Computed values

Task: estimate the GGA-PBEsol result for InGa2Al2P5 in I-4m2 (-1.5% biaxial strain in the (001) plane) (remark: without LO-TO splitting).
Answer: ω_max(Γ) 458 1/cm

Task: estimate the WC result for CuGe4 in P3121.
Answer: computed bandgap energy 0.00 eV

Q: What does GGA-PBEsol give for beta-quartz-type AlPO4?
A: The ΔH_f is -2.72 eV/atom.
When AlPO4 (phase not stated) is measured, the formation enthalpy is -1733 kJ/mol (298 K).

Task: estimate the EAM (force field) result for ZrAu4 in I4/m (+1% biaxial strain in the (001) plane).
Answer: cell volume per atom 18.8 Å³ per atom

Task: estimate the MS-PBEl result for Zr3Te2 in I4/mmm (-1.5% biaxial strain in the (001) plane).
Answer: DOS within ~0.2 eV of E_F 0.536 states/eV per atom

Task: estimate the r²SCAN result for Hf2MnCo3 in R-3m (remark: doubtful).
Answer: ΔH_f -0.31 eV/atom

Q: What does r²SCAN give for Ni3AuC in Pm-3m?
A: The ΔH_f is 0.08 eV/atom.

Task: estimate the HSEsol result for PbGe4O9 in C2.
Answer: computed lowest direct band-gap energy E_dir 5.336 eV

Task: estimate the r²SCAN+rVV10 result for CsRbBr2I4 in R-3m.
Answer: hole effective mass (harmonic mean over directions) 1.556 m0

Q: What does r²SCAN give for Mo2Ag2CoAl3 in P4mm?
A: The cell volume per atom is 15.1 Å³ per atom.

Task: estimate the GGA-PBEsol result for Nb2CoCu in I4/mmm (+3% uniaxial strain along [110]).
Answer: computed bandgap energy 0.00 eV

Task: estimate the GGA-PBEsol result for Zr4Ti2MoBi in Amm2.
Answer: DOS within ~0.2 eV of E_F 0.875 states/eV per atom, modulus of rigidity (Hill average) 33.58 GPa, aggregate Young's modulus Y (VRH) 91.60 GPa, ν_H 0.364, longitudinal wave speed c_L in a polycrystal 4.455 km s⁻¹ and aggregate shear-wave velocity V_S 2.060 km s⁻¹

Q: What does r²SCAN give for Cu4SnGeTe6 in Cm (+1% uniaxial strain along [010])?
A: The longest Sn bond length in the first coordination shell is 2.862 angstrom and the average transverse strain is -0.282 %.

Task: estimate the r²SCAN result for CaN6 in Fddd (-3.6% biaxial strain in the (100) plane).
Answer: elastic strain energy 10.84 meV per atom and half-trace of the in-plane stress tensor (compression negative) -3.334 GPa

Q: What does rev-vdW-DF2 give for Br in P21/c (remark: doubtful)?
A: The length of lattice vector a is 4.134 angstrom, the b-axis length is 4.138 angstrom and the conventional unit-cell parameter β is 117.5 degrees.

Task: estimate the RPA@r²SCAN result for NaGeP in R3m.
Answer: ΔH_f -0.37 eV/atom

Task: estimate the GGA-PBEsol result for Ti5Rh4Al in P4/mmm.
Answer: DOS within ~0.2 eV of E_F 1.174 states/eV per atom, C11 167.3 GPa, C12 222.5 GPa, C13 158.6 GPa, C33 225.3 GPa and C44 60.43 GPa

Task: estimate the r²SCAN result for PbSnZnTe3 in Imm2.
Answer: cell volume per atom 30.3 Å³ per atom

Q: What does rMS-RPBEl give for Si2CN4 in Aea2?
A: The computed bandgap energy is 4.83 eV.

Q: What does GGA-PBEsol give for WCo2 in C2/m (at 12 GPa)?
A: The DOS within ~0.2 eV of E_F is 1.052 states/eV per atom.

Task: estimate the HSE06+D3(BJ) result for C4Cl3CoO4Ge in R3 (at 0.5 GPa).
Answer: minimum optical phonon frequency ω_min at the Γ point (imaginary modes negative) 59.30 1/cm

Task: estimate the HSE result for Ga3Al2P2Sb3 in I-4m2 (on the lattice of Ga3Al2As2Sb3).
Answer: computed lowest direct band-gap energy E_dir 0.852 eV

Q: What does r²SCAN give for FeCu3 in I4/mmm (on the lattice of FeIr3)?
A: The average nearest-neighbour interatomic distance is 2.689 angstrom and the mean Cu-site bond distance (CN = 12) is 2.692 angstrom.

Task: estimate the WC result for NbMoAuAl5 in Pmm2.
Answer: ΔH_f -0.37 eV/atom